Relaxed structures from a DFT study of Pt on B's site in Al7BN8 (Cm)

They can include metastable forms and reference structures, such as a clean host or a free molecule. Learned potentials proposed many of the starting structures, and made any amorphous part.

A periodic cell (Al42B5N48Pt, charge +3), relaxed in HSE06:
96
Lattice="9.7657 0 0.0055 4.8829 -9.1373 0.0027 -0.0177 0 -10.5579" pbc="T T T"
Al 4.996 -6.071 -10.55
N 12.899 -6.091 -10.542
Al 9.88 -3.066 -10.546
N 8.018 -3.046 -10.544
N 3.12 0 -10.527
Al 7.324 -7.595 -9.795
Al 2.44 -1.543 -9.797
N 10.39 -7.584 -9.675
Al 12.265 -7.588 -9.697
Al 2.479 -4.625 -9.656
Al 7.362 -4.513 -9.654
N 5.505 -1.553 -9.677
Al 7.379 -1.551 -9.7
N 5.474 -7.634 -9.639
N 10.368 -4.598 -9.625
N 5.486 -4.54 -9.628
N 10.356 -1.502 -9.635
Al 4.881 -7.553 -7.894
N 8.029 -7.497 -7.939
Al 9.993 -7.526 -7.908
Al 4.941 -4.593 -7.867
Al 9.824 -4.545 -7.863
N 3.144 -1.637 -7.939
Al 5.109 -1.609 -7.91
Al 9.764 -1.583 -7.89
N 12.736 -7.506 -7.803
N 3.033 -4.747 -7.802
N 7.915 -4.391 -7.799
N 7.848 -1.634 -7.804
Pt 7.643 -9.134 -7.026
N 10.229 -9.136 -6.99
N 5.528 -6.103 -6.996
N 10.607 -6.05 -6.989
B 12.215 -6.074 -6.971
N 5.721 -3.087 -6.994
B 7.332 -3.058 -6.976
N 10.41 -3.034 -6.993
N 0.737 0 -7.006
Al 7.342 0.001 -6.978
Al 7.339 -5.942 -6.943
Al 2.455 -3.194 -6.946
N 12.745 -6.091 -5.41
N 7.86 -3.046 -5.414
Al 4.868 -6.089 -5.272
N 8.011 -6.095 -5.254
N 3.127 -3.043 -5.257
Al 9.749 -3.048 -5.269
N 7.965 0 -5.258
Al 9.897 -6.077 -5.24
Al 5.013 -3.06 -5.243
Al 0.069 0 -5.187
Al 4.999 0 -5.159
N 3.056 -0.001 -5.141
Al 2.494 -4.556 -4.354
N 5.497 -4.604 -4.359
Al 7.377 -4.582 -4.351
N 10.38 -4.532 -4.356
N 5.476 -7.589 -4.342
N 10.4 -7.608 -4.334
Al 12.274 -7.622 -4.34
N 5.518 -1.529 -4.338
Al 7.392 -1.515 -4.342
N 10.359 -1.549 -4.34
Al 7.327 -7.473 -4.247
Al 2.444 -1.664 -4.249
Al 9.856 -7.591 -2.554
Al 4.959 -4.561 -2.58
Al 9.842 -4.576 -2.577
Al 4.973 -1.546 -2.558
N 12.803 -7.749 -2.51
Al 4.942 -7.622 -2.549
N 7.934 -7.471 -2.48
N 7.921 -4.7 -2.521
N 3.038 -4.435 -2.524
N 3.051 -1.667 -2.482
Al 9.827 -1.515 -2.547
N 7.922 -1.389 -2.513
N 5.558 -9.136 -1.711
N 5.722 -6.087 -1.737
N 10.439 -6.078 -1.717
Al 12.272 -6.089 -1.704
B 7.339 -6.05 -1.718
B 2.456 -3.089 -1.721
N 5.555 -3.059 -1.72
Al 7.389 -3.048 -1.706
N 10.605 -3.049 -1.734
Al 2.511 0 -1.716
N 5.713 0.001 -1.747
B 7.34 -0.002 -1.729
N 7.872 -6.052 -0.147
N 2.99 -3.087 -0.149
N 7.87 -0.001 -0.143
Al 9.774 -6.074 -0.017
Al 4.892 -3.064 -0.019
Al 5.027 0 0.003
Al 9.756 0 -0.008

A periodic cell (Al42B5N48Pt, charge +2, net moment 1 μB), relaxed in HSE06 with forces of up to 0.16 eV/Å left:
96
Lattice="9.7657 0 0.0055 4.8829 -9.1373 0.0027 -0.0177 0 -10.5579" pbc="T T T"
Al 4.999 -6.077 -10.544
N 12.899 -6.095 -10.538
Al 9.88 -3.063 -10.544
N 8.015 -3.045 -10.541
N 3.117 -0.001 -10.501
Al 5.009 0 -10.546
Al 2.453 -1.565 -9.765
Al 7.34 -7.581 -9.748
N 10.39 -7.583 -9.67
Al 12.264 -7.591 -9.683
N 5.511 -1.555 -9.68
Al 7.381 -1.548 -9.689
N 5.479 -7.633 -9.631
Al 2.481 -4.626 -9.65
N 10.367 -4.598 -9.622
N 5.482 -4.54 -9.625
Al 7.362 -4.513 -9.644
N 10.358 -1.507 -9.633
N 3.145 -1.76 -7.967
Al 4.891 -7.567 -7.877
Al 9.949 -7.515 -7.903
N 8.028 -7.402 -7.926
Al 4.938 -4.596 -7.858
Al 9.82 -4.548 -7.855
Al 5.064 -1.632 -7.916
Al 9.771 -1.579 -7.878
N 12.739 -7.514 -7.799
N 3.03 -4.777 -7.794
N 7.912 -4.371 -7.79
N 7.852 -1.633 -7.802
Pt 2.762 -0.02 -7.074
N 5.527 -6.1 -6.989
N 10.611 -6.055 -6.986
B 12.219 -6.081 -6.978
Al 2.464 -3.203 -6.958
N 5.727 -3.087 -6.991
B 7.335 -3.056 -6.982
N 10.41 -3.042 -6.988
N 0.722 -0.008 -7.021
N 5.323 -0.007 -7.011
Al 7.328 -0.005 -6.984
Al 7.347 -5.94 -6.943
N 12.746 -6.092 -5.4
N 7.863 -3.04 -5.403
N 12.846 -9.136 -5.26
Al 4.869 -6.088 -5.269
N 3.127 -3.046 -5.256
Al 9.754 -3.045 -5.267
Al 4.961 -9.135 -5.209
Al 9.848 -9.132 -5.168
N 8.011 -6.079 -5.243
Al 9.894 -6.078 -5.24
Al 5.011 -3.054 -5.246
N 7.935 -9.117 -5.119
Al 2.495 -4.551 -4.353
N 5.497 -4.599 -4.356
N 10.381 -4.533 -4.353
N 5.476 -7.588 -4.343
N 10.401 -7.61 -4.335
Al 12.273 -7.626 -4.342
Al 7.34 -7.49 -4.267
Al 7.377 -4.577 -4.346
Al 2.459 -1.632 -4.277
N 5.515 -1.52 -4.34
Al 7.389 -1.506 -4.345
N 10.362 -1.543 -4.343
Al 4.951 -7.624 -2.553
Al 9.855 -7.59 -2.556
Al 4.963 -4.56 -2.578
Al 9.845 -4.575 -2.576
Al 4.971 -1.543 -2.561
Al 9.837 -1.512 -2.552
N 12.807 -7.749 -2.508
N 7.933 -7.465 -2.476
N 7.927 -4.693 -2.518
N 3.044 -4.442 -2.525
N 3.05 -1.663 -2.486
N 7.926 -1.386 -2.511
N 5.562 -9.136 -1.707
Al 7.397 -9.134 -1.696
N 10.596 -9.135 -1.739
N 5.72 -6.087 -1.734
B 7.346 -6.059 -1.714
N 10.44 -6.078 -1.713
Al 12.275 -6.09 -1.701
B 2.462 -3.084 -1.721
N 5.557 -3.055 -1.719
Al 7.392 -3.045 -1.704
N 10.603 -3.049 -1.733
B 7.347 0.001 -1.726
N 2.987 -3.093 -0.165
N 7.87 -6.05 -0.148
N 7.877 0 -0.14
Al 9.772 -6.076 -0.012
Al 4.889 -3.063 -0.018
Al 0.002 0 -0.005

A periodic cell (Al42B5N48Pt, charge +1, net moment 2 μB), relaxed in HSE06:
96
Lattice="9.7657 0 0.0055 4.8829 -9.1373 0.0027 -0.0177 0 -10.5579" pbc="T T T"
Al 4.998 -6.077 -10.543
N 12.897 -6.092 -10.536
Al 9.88 -3.061 -10.541
N 8.013 -3.046 -10.538
N 3.119 0 -10.522
Al 5.005 -0.001 -10.548
Al 2.461 -1.554 -9.75
Al 7.344 -7.585 -9.747
N 10.401 -7.587 -9.678
Al 12.265 -7.591 -9.68
N 5.517 -1.551 -9.681
Al 7.381 -1.548 -9.683
N 5.472 -7.633 -9.637
Al 2.477 -4.622 -9.645
N 10.361 -4.599 -9.62
N 5.478 -4.538 -9.623
Al 7.36 -4.518 -9.642
N 10.354 -1.505 -9.634
N 8.028 -7.361 -8.009
N 3.143 -1.777 -8.012
Al 4.894 -7.574 -7.874
Al 9.911 -7.519 -7.916
Al 4.935 -4.592 -7.853
Al 9.817 -4.547 -7.85
Al 5.027 -1.618 -7.919
Al 9.776 -1.565 -7.871
N 12.738 -7.514 -7.799
N 3.024 -4.777 -7.79
N 7.907 -4.362 -7.787
N 7.852 -1.626 -7.8
N 5.528 -6.099 -6.99
N 10.605 -6.062 -6.992
B 12.214 -6.084 -6.986
Al 7.357 -5.966 -6.968
Al 2.473 -3.172 -6.971
N 5.721 -3.075 -6.996
B 7.331 -3.05 -6.991
N 10.41 -3.039 -6.988
N 0.692 0 -7.008
Pt 2.733 0 -7.036
N 5.305 0 -6.995
Al 7.308 0 -6.975
N 12.745 -6.096 -5.401
N 7.863 -3.042 -5.405
Al 4.87 -6.09 -5.271
N 8.005 -6.093 -5.251
N 3.123 -3.045 -5.254
Al 9.753 -3.047 -5.268
N 7.961 -0.001 -5.258
Al 9.89 -6.086 -5.245
Al 5.007 -3.052 -5.249
Al 0.079 0 -5.209
Al 4.925 0 -5.147
N 3.053 0 -4.986
Al 2.496 -4.552 -4.361
N 5.497 -4.598 -4.36
Al 7.378 -4.585 -4.359
N 10.38 -4.539 -4.357
N 5.472 -7.585 -4.34
N 10.404 -7.609 -4.331
Al 12.272 -7.629 -4.342
Al 7.347 -7.514 -4.258
Al 2.464 -1.624 -4.261
N 10.355 -1.552 -4.338
N 5.522 -1.529 -4.334
Al 7.389 -1.509 -4.345
Al 4.949 -7.622 -2.555
Al 9.848 -7.588 -2.557
Al 4.96 -4.563 -2.582
Al 9.842 -4.575 -2.579
Al 4.964 -1.55 -2.56
Al 9.833 -1.516 -2.552
N 12.805 -7.751 -2.505
N 7.927 -7.446 -2.462
N 7.925 -4.688 -2.527
N 3.042 -4.449 -2.529
N 3.044 -1.69 -2.466
N 7.924 -1.388 -2.507
N 5.714 -6.085 -1.734
B 7.352 -6.065 -1.71
N 10.439 -6.076 -1.713
Al 12.274 -6.09 -1.7
B 2.469 -3.077 -1.711
N 5.556 -3.06 -1.716
N 10.597 -3.052 -1.731
Al 7.391 -3.048 -1.703
N 0.678 0 -1.716
Al 2.516 0 -1.707
N 5.71 0 -1.745
B 7.346 0 -1.725
N 7.865 -6.045 -0.16
N 2.981 -3.094 -0.164
N 7.88 -0.001 -0.141
Al 9.767 -6.081 -0.01
Al 4.884 -3.058 -0.013
Al 0.006 -0.001 -0.008

A periodic cell (Al42B5N48Pt, net moment 1 μB), relaxed in HSE06:
96
Lattice="9.7657 0 0.0055 4.8829 -9.1373 0.0027 -0.0177 0 -10.5579" pbc="T T T"
Al 4.997 -6.077 -10.54
N 12.893 -6.091 -10.531
Al 9.879 -3.062 -10.54
N 8.01 -3.047 -10.535
N 3.116 0 -10.51
Al 5.003 0 -10.541
Al 7.354 -7.574 -9.71
N 10.403 -7.586 -9.677
Al 12.265 -7.591 -9.669
Al 2.468 -1.568 -9.724
N 5.522 -1.552 -9.683
Al 7.383 -1.546 -9.674
N 5.474 -7.627 -9.637
Al 2.478 -4.617 -9.632
N 10.357 -4.601 -9.617
N 5.472 -4.536 -9.62
Al 7.359 -4.52 -9.629
N 10.354 -1.512 -9.637
N 8.036 -7.248 -8.008
N 3.155 -1.907 -8.034
Al 4.907 -7.584 -7.865
Al 9.879 -7.505 -7.915
Al 4.998 -1.64 -7.923
Al 9.788 -1.559 -7.865
N 12.741 -7.52 -7.796
N 3.017 -4.81 -7.778
Al 4.923 -4.588 -7.846
Al 9.806 -4.554 -7.843
N 7.899 -4.333 -7.776
N 7.855 -1.623 -7.799
Pt 2.77 -0.017 -7.147
N 5.521 -6.091 -6.985
N 10.609 -6.068 -6.986
B 12.216 -6.098 -6.989
Al 7.353 -5.944 -6.958
Al 2.47 -3.196 -6.966
N 5.727 -3.073 -6.99
B 7.332 -3.041 -6.994
N 10.404 -3.05 -6.983
N 0.693 -0.005 -7.04
N 5.29 -0.005 -7.017
Al 7.3 -0.003 -6.982
N 12.748 -6.101 -5.391
N 7.866 -3.035 -5.394
Al 4.871 -6.09 -5.268
Al 9.755 -3.046 -5.266
N 7.969 0 -5.265
Al 4.99 -9.136 -5.243
Al 9.775 -9.135 -5.162
N 8.007 -6.074 -5.239
Al 9.889 -6.088 -5.245
N 3.124 -3.057 -5.246
Al 5.006 -3.047 -5.249
N 7.938 -9.128 -4.967
Al 2.496 -4.555 -4.357
N 5.497 -4.594 -4.355
Al 7.378 -4.577 -4.352
N 10.381 -4.54 -4.352
N 5.472 -7.586 -4.344
N 10.408 -7.613 -4.336
Al 12.275 -7.636 -4.346
Al 7.356 -7.525 -4.277
Al 2.475 -1.603 -4.285
N 5.524 -1.521 -4.339
Al 7.391 -1.5 -4.348
N 10.358 -1.548 -4.343
Al 4.954 -7.624 -2.561
Al 9.843 -7.589 -2.563
Al 4.958 -4.562 -2.58
Al 9.841 -4.575 -2.577
Al 4.96 -1.546 -2.567
Al 9.84 -1.513 -2.559
N 12.807 -7.752 -2.502
N 7.922 -7.438 -2.46
N 7.925 -4.679 -2.524
N 3.043 -4.457 -2.529
N 3.04 -1.694 -2.468
N 7.926 -1.384 -2.505
N 5.561 -9.136 -1.712
Al 7.4 -9.135 -1.699
N 10.59 -9.136 -1.739
N 5.71 -6.084 -1.734
B 7.354 -6.068 -1.706
N 10.437 -6.079 -1.712
Al 12.274 -6.092 -1.696
B 2.471 -3.072 -1.712
N 5.554 -3.057 -1.716
N 10.593 -3.053 -1.732
Al 7.391 -3.044 -1.7
B 7.348 0.001 -1.721
N 7.859 -6.042 -0.164
N 2.976 -3.098 -0.177
N 7.885 0.001 -0.138
Al 9.761 -6.083 -0.006
Al 4.877 -3.054 -0.012
Al 0.014 0.001 0

A periodic cell (Al42B5N48Pt, charge -1), relaxed in HSE06:
96
Lattice="9.7657 0 0.0055 4.8829 -9.1373 0.0027 -0.0177 0 -10.5579" pbc="T T T"
Al 4.995 -6.074 -10.548
N 12.888 -6.087 -10.536
Al 9.878 -3.063 -10.545
N 8.005 -3.05 -10.539
N 5.467 -7.625 -9.654
Al 7.357 -7.603 -9.703
N 10.407 -7.591 -9.689
Al 12.266 -7.591 -9.676
Al 2.474 -1.535 -9.708
N 5.524 -1.546 -9.692
Al 7.382 -1.546 -9.679
N 10.35 -1.511 -9.652
Al 2.474 -4.607 -9.634
N 10.35 -4.605 -9.623
N 5.468 -4.532 -9.626
Al 7.357 -4.529 -9.632
N 8.05 -7.192 -8.053
N 3.166 -1.946 -8.058
Al 4.904 -7.587 -7.878
Al 9.869 -7.506 -7.926
Al 4.916 -4.582 -7.852
Al 4.985 -1.632 -7.929
Al 9.788 -1.55 -7.876
N 12.736 -7.516 -7.805
N 3.011 -4.814 -7.78
Al 9.799 -4.556 -7.849
N 7.893 -4.324 -7.777
N 7.853 -1.622 -7.808
Pt 2.752 -0.001 -7.255
N 5.554 -9.136 -7.066
N 5.518 -6.088 -6.997
N 10.609 -6.067 -6.995
B 12.214 -6.101 -7.002
Al 7.353 -5.949 -6.964
Al 2.471 -3.189 -6.967
N 5.726 -3.069 -6.998
B 7.331 -3.037 -7.006
N 10.401 -3.049 -6.994
N 5.295 -0.001 -7.024
Al 7.294 -0.001 -6.987
N 12.751 -6.103 -5.397
N 7.869 -3.035 -5.4
Al 4.873 -6.09 -5.279
Al 9.888 -6.093 -5.255
Al 5.005 -3.044 -5.258
Al 9.756 -3.047 -5.276
Al 0.135 0.001 -5.268
N 7.984 0 -5.275
N 8.006 -6.073 -5.242
N 3.124 -3.064 -5.245
Al 4.849 0 -5.165
N 3.083 0.001 -4.796
N 5.47 -7.581 -4.353
Al 12.278 -7.641 -4.358
Al 2.496 -4.561 -4.362
N 5.498 -4.593 -4.364
Al 7.379 -4.576 -4.359
N 10.381 -4.544 -4.361
N 10.354 -1.556 -4.351
N 5.537 -1.527 -4.352
Al 7.396 -1.497 -4.361
N 10.419 -7.61 -4.349
Al 7.362 -7.534 -4.271
Al 2.479 -1.603 -4.274
Al 4.955 -7.622 -2.572
Al 9.83 -7.589 -2.584
Al 4.956 -4.561 -2.587
Al 9.838 -4.576 -2.585
Al 4.947 -1.548 -2.587
Al 9.839 -1.515 -2.57
N 12.807 -7.755 -2.509
N 7.913 -7.399 -2.451
N 7.926 -4.663 -2.533
N 3.044 -4.474 -2.536
N 3.029 -1.738 -2.454
N 7.925 -1.382 -2.511
N 5.705 0 -1.759
N 5.7 -6.08 -1.74
B 7.356 -6.072 -1.703
N 10.431 -6.083 -1.718
Al 12.269 -6.098 -1.702
B 2.473 -3.065 -1.707
N 5.548 -3.054 -1.721
N 10.583 -3.057 -1.737
Al 7.386 -3.039 -1.705
N 0.681 0.001 -1.732
Al 2.524 0 -1.747
B 7.347 -0.001 -1.736
N 7.848 -6.044 -0.172
N 2.966 -3.094 -0.176
N 7.886 0 -0.149
Al 9.747 -6.091 -0.011
Al 4.864 -3.047 -0.014
Al 0.017 0 -0.015
N 3.141 0 -0.005
Al 5.018 0 0

A periodic cell (Al42B5N48Pt, charge -2, net moment 1 μB), relaxed in HSE06:
96
Lattice="9.7657 0 0.0055 4.8829 -9.1373 0.0027 -0.0177 0 -10.5579" pbc="T T T"
Al 5.005 -6.071 -10.539
Al 9.73 -6.106 -10.543
N 12.897 -6.076 -10.527
N 8.013 -3.06 -10.53
Al 9.887 -3.068 -10.534
Al 4.85 -3.035 -10.547
Al 5.017 -0.001 -10.549
Al 7.367 -7.632 -9.671
N 10.43 -7.6 -9.68
Al 12.28 -7.585 -9.661
Al 7.392 -1.555 -9.661
Al 2.485 -1.508 -9.676
N 5.54 -1.54 -9.679
N 5.469 -7.619 -9.65
Al 2.484 -4.596 -9.622
N 10.358 -4.61 -9.615
N 5.479 -4.53 -9.619
Al 7.368 -4.543 -9.62
N 10.354 -1.518 -9.647
N 8.127 -7.159 -8.072
N 3.219 -1.942 -8.059
Al 4.899 -7.581 -7.865
Al 9.916 -7.558 -7.89
Al 5.016 -1.573 -7.89
Al 9.78 -1.562 -7.865
N 12.745 -7.475 -7.802
N 3.024 -4.801 -7.771
Al 4.929 -4.567 -7.842
Al 9.807 -4.572 -7.837
N 7.9 -4.329 -7.766
N 7.863 -1.661 -7.805
Pt 7.466 -9.109 -7.375
N 5.535 -6.081 -6.993
N 10.626 -6.069 -6.983
B 12.224 -6.102 -7.007
Al 7.374 -5.969 -6.968
Al 2.491 -3.164 -6.973
N 5.736 -3.064 -6.988
N 10.417 -3.058 -6.989
B 7.338 -3.032 -7.016
N 0.426 -0.004 -7.029
N 5.501 0.001 -6.985
Al 7.399 0 -6.963
N 12.769 -6.103 -5.379
N 7.885 -3.033 -5.381
Al 4.89 -6.097 -5.273
Al 5.016 -3.045 -5.253
Al 9.771 -3.042 -5.27
N 8.018 -6.072 -5.239
Al 9.9 -6.093 -5.249
N 3.134 -3.064 -5.242
Al 0.101 -0.001 -5.238
Al 4.892 0 -5.199
N 7.976 -0.001 -5.207
N 3.121 -0.001 -4.84
Al 2.508 -4.559 -4.359
N 5.508 -4.595 -4.354
Al 7.39 -4.577 -4.356
N 5.488 -7.584 -4.339
Al 7.382 -7.552 -4.291
N 10.422 -7.602 -4.33
Al 12.276 -7.635 -4.337
N 10.392 -4.543 -4.349
Al 2.499 -1.587 -4.291
N 10.372 -1.554 -4.337
N 5.539 -1.535 -4.334
Al 7.393 -1.504 -4.339
Al 4.968 -7.619 -2.563
Al 9.834 -7.591 -2.574
Al 4.963 -4.559 -2.578
Al 9.846 -4.58 -2.574
Al 4.951 -1.547 -2.578
Al 9.852 -1.519 -2.56
N 12.818 -7.75 -2.489
N 7.917 -7.404 -2.459
N 7.933 -4.663 -2.527
N 3.05 -4.473 -2.529
N 3.034 -1.735 -2.46
N 7.937 -1.388 -2.49
N 5.719 -0.001 -1.751
N 5.708 -6.078 -1.733
B 7.363 -6.079 -1.696
N 10.435 -6.085 -1.7
Al 12.274 -6.095 -1.688
B 2.479 -3.058 -1.699
N 5.551 -3.053 -1.704
N 10.591 -3.06 -1.728
Al 7.391 -3.043 -1.691
N 0.689 0 -1.722
Al 2.532 0 -1.747
B 7.359 -0.002 -1.719
N 7.85 -6.058 -0.172
N 2.969 -3.082 -0.17
N 7.9 -0.003 -0.134
Al 0.027 0 0
N 3.163 -0.001 -0.024

A periodic cell (Al42B5N48Pt, charge -3), relaxed in HSE06 with forces of up to 0.12 eV/Å left:
96
Lattice="9.7657 0 0.0055 4.8829 -9.1373 0.0027 -0.0177 0 -10.5579" pbc="T T T"
Al 4.999 -6.06 -10.55
Al 9.711 -6.141 -10.508
N 12.895 -6.065 -10.53
N 8.014 -3.075 -10.526
Al 9.888 -3.081 -10.526
Al 4.843 -3.032 -10.533
Al 5.025 -0.004 -10.544
N 5.433 -7.613 -9.685
N 10.487 -7.626 -9.692
Al 12.327 -7.59 -9.654
Al 7.393 -1.566 -9.659
Al 2.495 -1.512 -9.659
N 5.547 -1.54 -9.683
Al 7.343 -7.637 -9.645
Al 2.475 -4.598 -9.613
Al 7.374 -4.567 -9.607
N 10.349 -4.625 -9.608
N 5.481 -4.529 -9.624
N 10.363 -1.525 -9.645
N 8.293 -6.981 -8.215
N 3.24 -1.928 -8.077
Al 4.972 -7.604 -7.85
Al 9.969 -7.584 -7.891
Al 9.775 -1.601 -7.865
Al 4.998 -1.545 -7.886
N 12.781 -7.472 -7.796
N 3.021 -4.796 -7.77
Al 9.781 -4.625 -7.827
Al 4.918 -4.539 -7.847
N 7.866 -1.679 -7.814
N 7.879 -4.331 -7.749
Pt 7.283 -8.68 -7.309
N 10.659 -6.086 -6.967
B 12.241 -6.106 -7.009
N 5.511 -6.04 -6.994
Al 7.362 -6.039 -6.981
Al 2.497 -3.14 -6.998
N 10.416 -3.093 -6.993
N 5.733 -3.046 -6.989
B 7.328 -3.037 -7.026
N 0.341 -0.069 -6.994
N 5.566 -0.008 -6.98
Al 7.457 -0.006 -6.959
N 12.777 -6.105 -5.359
N 7.887 -3.03 -5.371
Al 4.891 -6.094 -5.277
Al 9.905 -6.1 -5.252
Al 5.012 -3.043 -5.262
Al 9.772 -3.05 -5.274
N 8.026 -6.068 -5.241
N 3.129 -3.065 -5.249
Al 0.083 -0.014 -5.216
Al 4.902 -0.001 -5.226
N 7.965 -0.005 -5.176
N 3.129 -0.015 -4.872
Al 2.504 -4.559 -4.365
N 5.506 -4.59 -4.353
Al 7.389 -4.577 -4.367
N 5.485 -7.587 -4.339
Al 7.382 -7.566 -4.326
N 10.418 -7.607 -4.325
Al 12.271 -7.634 -4.327
N 10.39 -4.55 -4.342
Al 2.503 -1.587 -4.296
N 10.376 -1.567 -4.327
N 5.531 -1.539 -4.331
Al 7.383 -1.512 -4.331
Al 4.968 -7.622 -2.563
Al 9.825 -7.597 -2.574
Al 4.957 -4.557 -2.582
Al 9.838 -4.591 -2.568
Al 4.948 -1.55 -2.577
Al 9.85 -1.531 -2.556
N 12.817 -7.751 -2.479
N 7.909 -7.417 -2.477
N 7.926 -4.668 -2.534
N 3.043 -4.474 -2.53
N 3.032 -1.733 -2.46
N 7.934 -1.4 -2.484
N 5.717 -0.007 -1.752
N 5.699 -6.076 -1.747
B 7.356 -6.081 -1.705
N 10.42 -6.095 -1.686
Al 12.26 -6.096 -1.681
B 2.476 -3.067 -1.696
N 5.545 -3.055 -1.698
Al 7.386 -3.055 -1.684
N 10.586 -3.07 -1.724
N 0.689 -0.008 -1.727
Al 2.532 0 -1.738
B 7.36 -0.01 -1.709
N 7.832 -6.068 -0.201
N 2.962 -3.086 -0.176
N 7.911 -0.02 -0.141
Al 0.03 -0.011 -0.003
N 3.161 0 -0.011

A periodic cell (Al42B5N48Pt, charge -1, net moment 2 μB), relaxed in HSE06:
96
Lattice="9.7657 0 0.0055 4.8829 -9.1373 0.0027 -0.0177 0 -10.5579" pbc="T T T"
Al 9.887 -9.135 -10.547
Al 5 -6.077 -10.543
N 12.894 -6.084 -10.539
N 8.011 -3.053 -10.544
Al 9.881 -3.062 -10.548
N 3.118 -0.001 -10.535
Al 7.367 -7.592 -9.69
N 10.402 -7.589 -9.683
Al 12.259 -7.583 -9.67
Al 2.475 -1.565 -9.737
N 5.533 -1.542 -9.699
Al 7.384 -1.55 -9.68
N 5.479 -7.623 -9.639
Al 2.483 -4.604 -9.64
N 10.361 -4.6 -9.627
N 5.472 -4.532 -9.629
Al 7.359 -4.524 -9.634
N 10.356 -1.514 -9.647
N 3.211 -1.928 -8.103
N 8.066 -7.307 -8.007
Al 4.876 -7.575 -7.869
Al 9.895 -7.566 -7.894
Al 4.923 -4.576 -7.851
Al 9.808 -4.566 -7.85
Al 5.025 -1.592 -7.916
Al 9.758 -1.566 -7.874
N 12.73 -7.482 -7.811
N 3.014 -4.803 -7.787
N 7.899 -4.357 -7.786
N 7.847 -1.666 -7.818
Pt 2.6 -0.091 -7.113
N 5.526 -6.087 -6.999
N 10.603 -6.073 -6.997
B 12.21 -6.103 -7.016
Al 7.366 -5.991 -6.979
Al 2.483 -3.168 -6.999
N 5.727 -3.073 -6.999
N 10.41 -3.052 -7.001
B 7.327 -3.043 -7.017
N 0.428 -0.004 -7.028
N 5.477 -0.011 -7.005
Al 7.378 -0.006 -6.978
N 12.751 -6.098 -5.395
N 7.871 -3.03 -5.397
Al 4.875 -6.092 -5.282
Al 9.887 -6.084 -5.258
N 3.123 -3.047 -5.265
Al 5.005 -3.043 -5.263
Al 9.761 -3.034 -5.281
Al 4.942 -9.129 -5.235
Al 9.797 -9.128 -5.211
N 12.828 -9.133 -5.218
N 8.005 -6.07 -5.247
N 7.968 -9.105 -4.97
N 5.496 -4.592 -4.364
Al 7.378 -4.574 -4.369
Al 2.496 -4.548 -4.379
N 10.38 -4.534 -4.363
N 5.474 -7.582 -4.345
N 10.401 -7.6 -4.337
Al 12.26 -7.626 -4.344
Al 7.361 -7.528 -4.292
Al 2.485 -1.575 -4.311
N 5.513 -1.524 -4.343
Al 7.375 -1.501 -4.347
N 10.363 -1.54 -4.349
Al 4.953 -7.618 -2.566
Al 9.836 -7.584 -2.574
Al 4.957 -4.558 -2.589
Al 9.839 -4.573 -2.589
Al 4.953 -1.543 -2.578
Al 9.841 -1.51 -2.569
N 12.805 -7.746 -2.499
N 7.916 -7.425 -2.464
N 7.924 -4.673 -2.534
N 3.042 -4.458 -2.548
N 3.034 -1.693 -2.483
N 7.925 -1.384 -2.504
N 5.559 -9.133 -1.718
Al 7.398 -9.13 -1.714
N 10.589 -9.132 -1.749
B 12.232 -9.133 -1.722
N 5.708 -6.08 -1.738
B 7.353 -6.076 -1.708
N 10.432 -6.075 -1.714
Al 12.271 -6.086 -1.702
B 2.472 -3.064 -1.728
N 5.549 -3.053 -1.72
N 10.589 -3.051 -1.744
Al 7.386 -3.043 -1.705
N 7.856 -6.049 -0.165
N 2.972 -3.094 -0.206
N 12.773 -9.133 -0.138
Al 4.902 -9.133 0.003
Al 9.758 -6.089 -0.003
Al 4.872 -3.043 -0.009
